Simulation summary

ωB97X-D3(BJ) gives gaseous CoCp(NMe3)⁺ (quartet, cation of: (cyclopentadienyl)(trimethylamine)cobalt) a shortest Co-C distance (center to ligand) of 2.128 Å, a longest Co-C distance (center to ligand) of 2.259 Å, a Co-N distance of 2.010 Å and a Cp-Co-N angle of 146 degrees.